DFT results

- monoclinic K4CuAgSbBi [Cm, no. 8]: PBEsol+U mean atomic volume 33.2 Å³ per atom
- NaCl-type thorium mononitride, (001) facet, 12.8 Å thick film: HSE06 (remark: doubtful: it includes the strain energy of another functional's geometry) surface energy 1.27 J/m²
- SrIn2I4 [C2/m], (100) surface, 12.2 Å film: HSE12 VBM depth below vacuum 6.26 eV
- NiTi [P21/m], (100) surface, 8.4 Å film: HSE06 work function Φ 3.00 eV
- monoclinic GeSi7C2 [Cm, no. 8]: mTASK density of electronic states g(E) within roughly 0.4 eV on either side of the Fermi level 0.036 states/eV per atom
- monoclinic RhSbS3 [P21/m, no. 11], two-dimensional crystal, 3L: rVV10 VBM depth below vacuum 5.21 eV
- orthorhombic VW3N4 [Pmm2, no. 25], molybdenum-for-tungsten substitution (Mo_W) (site 1 of 3), 1 of 12 replaced: TASK density of electronic states g(E) within roughly 0.4 eV on either side of the Fermi level 0.490 states/eV per atom
- hexagonal W2MoSe2Te4 [P-6m2, no. 187]: HSE06 theoretical widest gap in the density of states around EF 0.374 eV, theoretical gap between the highest occupied and lowest unoccupied levels 0.374 eV
- L21 VNi2Al, tin-for-aluminum substitution (Sn_Al), 1 of 8 replaced: PBEsol density of electronic states g(E) within roughly 0.4 eV on either side of the Fermi level 1.042 states/eV per atom
- cubic LaNi4Cu [F-43m, no. 216]: HSE06 density of electronic states g(E) within roughly 0.4 eV on either side of the Fermi level 0.563 states/eV per atom
- MgZn2F6 [P-31m]: SevenNet-0 (machine-learned potential) B0 92 GPa
- triclinic Pt4Cu5Ge [P-1, no. 2], neutral vacant platinum site (VPt) (next to 8 Cu, 1 Ge and 3 Pt), 30 atoms/cell: optB88-vdW density of electronic states g(E) within roughly 0.4 eV on either side of the Fermi level 0.348 states/eV per atom
- Au6Cu5In, (001)-oriented slab, parent-cubic {110} orientation, with a thickness of about 13 Å: HSE06 work function Φ 4.87 eV
- monoclinic KSnFI2 [P21/m, no. 11], tellurium-for-iodine substitution (TeI) (5-fold site), 1 of 12 replaced: r2SCAN+D3(BJ)-ATM theoretical widest gap in the density of states around EF 2.250 eV, theoretical gap between the highest occupied and lowest unoccupied levels 0.303 eV
- monoclinic Cs2CaCd2O4 [C2/m, no. 12], arsenic-for-oxygen substitution (AsO) (6-fold site), 1 of 12 replaced: PBEsol theoretical gap between the highest occupied and lowest unoccupied levels 0.194 eV
- tetragonal SrRuIrSi2 [I-4m2, no. 119], platinum-for-ruthenium substitution (PtRu), 1 of 5 replaced: r2SCAN density of electronic states g(E) within roughly 0.4 eV on either side of the Fermi level 0.327 states/eV per atom
- RbK4CuSb2 [R-3m], neutral O interstitial, 32-atom cell: DD-RSH-CAM theoretical widest gap in the density of states around EF 1.721 eV, theoretical gap between the highest occupied and lowest unoccupied levels 1.721 eV
- tetragonal Ba2La4Sb3O2 [I4/mmm, no. 139], (101) facet, 9.7 Å thick film: r2SCAN density of electronic states g(E) within roughly 0.2 eV on either side of the Fermi level 0.648 states/eV per atom
- La3AuAg3 [Imm2], (100) surface, 9.3 Å film: vdW-DF-cx work function Φ 2.53 eV
- Na10SrSn12 [I-43m], neutral Na-on-Sn antisite, 46-atom cell: vdW-DF-C09 (remark: doubtful: the result may have an error that comes from the set-up or the analysis) maximum local spin moment 0.158 Bohr magnetons
- La5In3O [Fmmm], Ge substituting for In (9-fold site), 1 in 12: rev-vdW-DF2 (remark: doubtful: the average over energy may be far from the value at the Fermi level itself, and can even change the other way) density of electronic states g(E) within roughly 0.4 eV on either side of the Fermi level 1.033 states/eV per atom
- cubic Sr4SbTe3 [Pm-3m, no. 221]: r2SCAN unit-cell edge length a 6.712 Å
- Sn4GeS4Se6 [P3m1], neutral S vacancy (site 1 of 4), 45-atom cell: r2SCAN0 (remark: doubtful: the cell, or its vacuum, may be too small for this result) theoretical widest gap in the density of states around EF 1.865 eV, theoretical gap between the highest occupied and lowest unoccupied levels 1.865 eV
- 1T-titanium(IV) sulfide, calcium-for-titanium substitution (CaTi), 1 of 9 replaced: HSE06 theoretical widest gap in the density of states around EF 0.832 eV, theoretical gap between the highest occupied and lowest unoccupied levels 0.000 eV; vs expt.: undoped TiS2 (CdI2 type, P-3m1): band gap 0.3 eV (single crystal)
- cubic Ta7Nb9 [Pm-3m, no. 221], neutral vacant tantalum site (VTa) (site 2 of 3), 32 atoms/cell: r2SCAN density of electronic states g(E) within roughly 0.4 eV on either side of the Fermi level 1.159 states/eV per atom
- orthorhombic La4PtPd3 [Pmm2, no. 25], neutral palladium antisite on the platinum site (PdPt), 32 atoms/cell: r2SCAN density of electronic states g(E) within roughly 0.4 eV on either side of the Fermi level 0.750 states/eV per atom
- orthorhombic AlB2P3 [Pmm2, no. 25], gallium-for-aluminum substitution (GaAl), 1 of 8 replaced: PBEsol (remark: doubtful: the cell isn't fully relaxed) theoretical widest gap in the density of states around EF 0.230 eV, theoretical gap between the highest occupied and lowest unoccupied levels 0.230 eV
- Ti6Ru7Al16 [Fm-3m], neutral Ti vacancy, 29-atom cell, from the pure elements: PBEsol E_f 1.74 eV
- Ti3CrN4 [Pmmm], Mn substituting for Ti (site 2 of 2), 1 in 12: PBEsol density of electronic states g(E) within roughly 0.4 eV on either side of the Fermi level 0.461 states/eV per atom, spin polarization near the Fermi level 4.71 %, total magnetization of the cell 10.71 Bohr magnetons, maximum local spin moment 2.668 Bohr magnetons
- Ca2LaAgF8 [I4/mmm], neutral Ag-on-Ca antisite, 24-atom cell: LDA total magnetization of the cell 1 Bohr magnetons, maximum local spin moment 0.242 Bohr magnetons
- orthorhombic Cs3AgF4 [Immm, no. 71], neutral vacant silver site (VAg), vs. pure elements, 32 atoms/cell: SevenNet-l3i5 (machine-learned potential) E_f 0.13 eV
- Ca4NAsTe [Cmcm]: r2SCAN unit-cell edge length a 6.664 Å, cell length b 15.52 Å, lattice parameter c 6.671 Å